First-principles data

Formula; Space group; System; Functional; Remark; Result
MoTa2Nb4; C2/m; at 6 GPa; PET-MAD-S 1.6 (machine-learned potential); -; atomic volume 17.1 A^3/atom
ordered Ga0.25Al0.75As; R3m; -2% biaxial strain in the (0001) plane; DFT (PBEsol); -; "unit-cell edge length a 3.934 Å; length of lattice vector c 39.75 Å; density 4.210 g/cm³; nearest-neighbor distance averaged over all atoms 2.428 Å; shortest Ga–neighbor distance in the first coordination shell 2.427 Å; maximum first-shell Ga–neighbour separation r_max 2.446 Å"
In2Al5As4Sb3; R3m; -0.75% uniaxial strain along [0001]; PET-OMat-S (machine-learned potential); -; atomic volume 27.8 A^3/atom
ZrAgPb; I4/mmm; -; WC; -; electronic DOS in a window of about ±0.2 eV centered on the Fermi energy 0.365 states/eV per atom
KLaHf2O6; Amm2; at 2.5 GPa; DFT (PBEsol); -; atomic volume 13.4 A^3/atom
In3S4; C2/m; -; HSE12s; -; calculated band gap 0.00 eV
Cd4AsSe2I; Fmm2; -; DFT (PBEsol); -; atomic volume 30.2 A^3/atom
C11H17NO3; P1; -1.5% uniaxial strain along [001]; DD-r2SCANH; -; calculated band gap 7.74 eV
Ti2Co5NiAl4; I4/mmm; -; rev-vdW-DF2; -; electronic DOS in a window of about ±0.4 eV centered on the Fermi energy 0.695 states/eV per atom
TiPtNi2Si4; Pm; -3% uniaxial strain along [001], other dimensions held; WC; -; "electronic DOS in a window of about ±0.2 eV centered on the Fermi energy 0.557 states/eV per atom; ΔE vs. the undeformed cell 8.934 meV/atom; uniaxial stress (tension positive) -7.238 GPa"
Li3Cu3P2S8; P1; -; HSE06 hybrid DFT; -; calculated minimum direct band gap 3.143 eV
Y2PbSi; Amm2; -; r2SCAN meta-GGA; -; calculated band gap 0.00 eV
In2Al2STe3; P3m1; +2% biaxial strain in the (0001) plane, other dimensions held; HSE06+D3; -; "nearest-neighbor distance averaged over all atoms 2.663 Å; shortest S–neighbor distance in the first coordination shell 2.598 Å; maximum first-shell S–neighbour separation r_max 2.598 Å"
MoFe4Au; F-43m; -1% biaxial strain in the (001) plane; TM; doubtful; "electronic DOS in a window of about ±0.2 eV centered on the Fermi energy 0.709 states/eV per atom; spin polarization ratio near the Fermi energy 1.67 %; maximum atom-resolved spin moment 1.834 Bohr magnetons"
Ba2GaO3Br; P4/nmm; -; r2SCAN meta-GGA; -; ΔEf -2.62 eV per atom
ZrGa12; Fm-3m; -; DFT (PBEsol); -; calculated band gap 0.00 eV
VMoN2; Pmm2; -; r2SCAN meta-GGA; -; "unit-cell edge length a 2.737 Å; b lattice parameter 2.813 Å; length of lattice vector c 4.852 Å; density 7.774 g/cm³; nearest-neighbor distance averaged over all atoms 2.107 Å"
Mg2SnSiN4; I-42m; -0.5% uniaxial strain along [001]; PET-OMat-S (machine-learned potential); -; atomic volume 12.4 A^3/atom
Li2CrBr4; C2/m; +1.6% biaxial strain in the (010) plane; r2SCAN meta-GGA; doubtful; directionally averaged hole effective mass (harmonic mean) 3.603 mₑ
ilmenite-type ZnSnO3; R-3; +0.75% shear strain between [11-20] and [0001]; DFT (PBEsol); -; "median optical transition energy E_med 7.972 eV; ΔE vs. the undeformed cell 0.045 meV/atom; shear stress component 0.227 GPa"
SnP; P-3m1; -; r2SCAN+D3(BJ); -; atomic volume 25.4 A^3/atom
HfTa2N; Cmc21; -; r2SCAN meta-GGA; -; "density 14.92 g/cm³; nearest-neighbor distance averaged over all atoms 2.178 Å; unit-cell edge length a 3.017 Å; b lattice parameter 16.43 Å; length of lattice vector c 4.978 Å; d_avg (Ta site to first-shell neighbours) 2.187 Å"
AgAuZnSiS4; I-4; +2% biaxial strain in the (001) plane; r2SCAN meta-GGA; -; atomic volume 20.8 A^3/atom
Li3TaS3Te; R3m; -; r2SCAN meta-GGA; -; directionally averaged hole effective mass (harmonic mean) 1.853 mₑ